Computed values

- shorted capacitor of wurtzite Al0.67Sc0.33N (0001) on Pt(111) and under Al(111), 8 cation planes thick, ordered alloy with zigzag chains of the rarer cation, fcc Pt and fcc Al strained to fit the film, abrupt single-domain model, polarized away from the top interface, planes counted from the interface that the polarization points away from: r²SCAN+rVV10 (remark: not checked against measurements; an electrode reconstructed) out-of-plane polar cation-anion offset in cation plane 7 0.54 Å, out-of-plane polar cation-anion offset in cation plane 8 0.59 Å
- BaTiO₃(001) thin-film capacitor (polar tetragonal P4mm phase) with Co-terminated CoAl(001) electrodes at zero bias (short circuit), monodomain ferroelectric of 17 cation planes with TiO₂ terminations, CsCl-type CoAl epitaxially strained to it, atomically sharp interfaces, planes counted from the interface with negative bound polarization charge: r²SCAN+rVV10 (remark: not checked against measurements) out-of-plane polar cation-anion offset in cation plane 7 0.12 Å, out-of-plane polar cation-anion offset in cation plane 8 0.10 Å, out-of-plane polar cation-anion offset in cation plane 9 0.12 Å, out-of-plane polar cation-anion offset in cation plane 10 0.10 Å, out-of-plane polar cation-anion offset in cation plane 11 0.12 Å, out-of-plane polar cation-anion offset in cation plane 12 0.10 Å